DFT-r2SCAN predicts that Ca5MgCu4 in C2/m has a volume of 27 Å^3/atom.
r²SCAN+rVV10 predicts that Pb2AuBr6 in P21/c has a mean Bader atomic volume of lead of 24.6 Å3, a mean Bader atomic volume of gold of 21.0 Å3 and a mean Bader atomic volume of bromine of 33.2 Å3.
DFT-r2SCAN predicts that HfTa2Mo in Immm has a Hf 5d partial density of states at the Fermi level per eV per Hf atom of 0.69, a Ta 5d partial density of states at the Fermi level per eV per Ta atom of 0.92 and a Mo 4d partial density of states at the Fermi level per eV per Mo atom of 0.69.
DFT-r2SCAN predicts that Sc3Ga2Ge3 in I4cm has an unscreened Drude plasma frequency ħω_p of 3.17 eV, a minimum principal-axis bare plasma energy ħω_p,min of 2.80 eV, a lowest plasmon energy ħω_pl of 15.86 eV, a solar absorptance of an opaque sample of 40 %, a fraction of daylight transmitted by a 10-nm-thick film of 18 % and an energy width ΔE of the hyperbolic window of 0.00 eV.
DFT-r2SCAN predicts that beta-strontium disilicide has a real part ε1 of the complex permittivity for 633 nm light of -3.5 and an absorptive part ε2 of the complex permittivity for 633 nm light of 11.
r²SCAN+rVV10 predicts that Ag2TeSe2S in Cmc21 has an electron effective mass for density of states calculations of 2.5 m_0, a Nc at 300 K of 1e+20 cm⁻³, a gap to the next-higher conduction band of 0.00 eV, a hole eff. mass of 1.8 m_0, a hole density-of-states effective mass of 3.8 m_0 and an effective density of states at the valence band edge at 300 K of 1.9e+20 cm⁻³.
DFT-r2SCAN predicts that CaCo2Si in R-3m has an unscreened Drude plasma frequency ħω_p of 4.30 eV, a minimum principal-axis bare plasma energy ħω_p,min of 0.68 eV, a lowest plasmon energy ħω_pl of 13.71 eV, a solar absorptance of an opaque sample of 49 %, a fraction of daylight transmitted by a 10-nm-thick film of 34 % and an energy width ΔE of the hyperbolic window of 0.65 eV.
DFT-r2SCAN gives Ag4ZrS4 in I-42m a Pugh's ratio B/G of 3.27, a P-wave velocity VP of 3.57 km/s, a shear wave velocity of 1.67 km/s, an average sound velocity of 1.88 km/s, a TD of 196 K and a κph,min of 0.47 W m-1 K-1.